When cadmium zinc telluride (Cd3ZnTe4) (Amm2, orthorhombic) is calculated with r²SCAN+rVV10+SOC, the theoretical minimum direct band gap is 0.934 eV.

We ran DFT (PBEsol) on hafnium indium boride (Hf2InB2) (Cmmm, orthorhombic) (constrained to the Ti2InB2 lattice) and found that its EPC constant λ is 0.288 and its electron mean free path at room temperature is 12.74 nm.

We ran PET-OMAD-S (machine-learned potential) on barium strontium copper oxide (Ba2SrCu3O6) (C2/m, monoclinic) (+1.6% (100) biaxial strain) and found that its strain energy E_s is 4.944 meV/atom and its mean in-plane normal stress in the tension-positive convention is 3.427 GPa.

We ran DFT-LDA on YNiRh intermetallic (P-6m2, hexagonal) and found that its theoretical E_g is 0.00 eV.

We ran HSE12s on YAg2Ga2 intermetallic (I4/mmm, tetragonal) and found that its lowest ω_opt(Γ) (< 0 if imaginary) is 76.97 cm-1.

When LiNbO3-type ZnPbO3 (R3c, rhombohedral) is calculated with HSE06 hybrid DFT, the E_f is -1.04 eV atom⁻¹.

We ran DFT (PBEsol) on CuSnBi intermetallic (P63mc, hexagonal) (remark: without LO-TO splitting) and found that its maximum zone-center phonon frequency (no LO-TO splitting) is 173 cm-1.

When potassium silver hafnium fluoride (KAgHfF6) (P312, trigonal) is calculated with HSE06 hybrid DFT, the electron effective mass is 0.70 m_0.